DFT results

At the r²SCAN+rVV10 level, a neutral Se vacancy defect in La₅PdSe₄ in No. 139 shows a total magnetic moment change ΔM upon vacancy formation of 0.00 Bohr magnetons.